Calculated properties

According to r2SCAN, NaGaAsH (space group P63mc) has a volumetric mass density of 3.819 g/cc, an average nearest-neighbor distance of 2.035 angstrom, an a-axis lattice constant of 3.968 angstrom, a cell parameter along the c axis of 10.76 angstrom and a mean bond length between the As site and its 3 nearest neighbours of 2.454 angstrom.

According to SevenNet-l3i5 (machine-learned potential), CrPt2Cu (space group P4/mmm) has a θD from elastic constants of 297.1 K.

According to SOGGA, C5FeO5 (space group C2/c) (at 6 GPa) has a calculated band gap Eg of 3.41 eV.

According to HSE06, Cu2CoSn (space group F-43m) (on the lattice of Au2CoSn) has a calculated band gap Eg of 0.00 eV.

In the lab, InGaP2 (phase not stated) shows a band gap of 1.83 eV (p-type). At the GW (G0W0@PBE) level, InGaP2 (space group P3m1) shows a calculated band gap Eg of 1.41 eV.

At the HSE06 level, MgCoPt2B (space group P4/mmm) (remark: without LO-TO splitting) shows a highest optical phonon frequency at Γ of 573 cm-1.

According to PBEsol+SOC, RuCoPtPd (space group Pmmm) (on the lattice of FeCoPtPd) has a density of states N(E) averaged over approximately EF ± 0.2 eV of 1.516 states/eV per atom, a largest on-site spin moment of 1.366 Bohr magnetons and a largest magnitude of the atomic orbital moment μL of 0.080 Bohr magnetons.

According to r2SCAN, YPd6Sb (space group P4/mmm) (+2.4% uniaxial strain along [001], other dimensions held) has a density of states N(E) averaged over approximately EF ± 0.2 eV of 0.439 states/eV per atom, an energy difference ΔE with respect to the unstrained lattice of 5.969 meV/atom and a uniaxial stress (+ tensile, − compressive) of 4.594 GPa.